Calculated properties

1. Ti₂AuZn in P4/mmm: r2SCAN bulk modulus 134 GPa